First-principles data

r²SCAN run on W3Ta7 in C2/m finished: mean distance between the tungsten site and the 8 closest atoms = 2.819 Å